With GGA-PBEsol, we obtain for a (001)-cut slab of sodium thiophosphate (about 14 Å thick (on the ordered crystal's own axes)) a CBM depth below vacuum of 3.34 eV. Calculations on the ordered CdS0.2Se0.4Te0.4 (11-20) surface [R3m, #160] (8.9 Å film) with PBE+D3 yield a theoretical band gap of 1.34 eV. With GGA-PBEsol, we obtain for a neutral bismuth antisite on the yttrium site in half-Heusler BiNiY (24-atom cell) a mean radial displacement of the defect's first coordination shell (positive outward) of -0.013 Å and a largest displacement of a host atom of 0.046 Å. With GGA-PBE, we obtain for a neutral As-on-Ga antisite (site 2 of 2) in InGa2As3 [P3m1] (24-atom cell) a mean radial displacement of the defect's first coordination shell (positive outward) of 0.072 Å and a largest displacement of a host atom of 0.099 Å. Calculations on a (100)-cut slab of gallium(III) oxide (about 12 Å thick, with Al for the outermost Ga) with GGA-PBEsol yield a theoretical band gap of 2.55 eV. With SevenNet-l3i5 (machine-learned potential), we obtain for a neutral zinc vacancy (site 4 of 4) in MgO3Zn2 [P3m1, #156] (36-atom cell, from the pure elements) an energy of formation of 5.18 eV. With GGA-PBE, we obtain for the wolframite indium niobate (001) surface (5.2 Å film) an IP of 6.93 eV. With GGA-PBEsol, we obtain for Al4FeMnMo6 [I4mm, #107] a calculated density of 7.721 g/cm3, an average nearest-neighbour interatomic distance of 2.588 Å, a lattice constant a of 4.375 Å, a length of lattice vector c of 17.86 Å, a mean interatomic distance between manganese and its 14 nearest neighbouring atoms of 2.784 Å and a mean interatomic distance between iron and its 14 nearest neighbouring atoms of 2.784 Å. With r²SCAN, we obtain for ordered AlSb0.5P0.5 [Cm, #8] an excess enthalpy over a mechanical mixture of F-43m AlP and F-43m AlSb of 50.76 meV atom⁻¹. Calculations on the AsCd2Cl (11-20) surface [P3m1, #156] (8.8 Å film) with GGA-PBE yield a theoretical minimum vertical band gap of 0.727 eV. With GGA-PBE, we obtain for a sheet of Sn2SSe [Pmc21] (1 layer) (remark: doubtful) a CBM depth below vacuum of 3.38 eV. With GGA-PBEsol, we obtain for the (0001) surface of SnO2 [P3121] (8.3 Å film) an IP of 7.39 eV. Experimentally, SnO2 (P42/mnm) has an ionisation energy of 7.9 eV (valence band maximum relative to vacuum).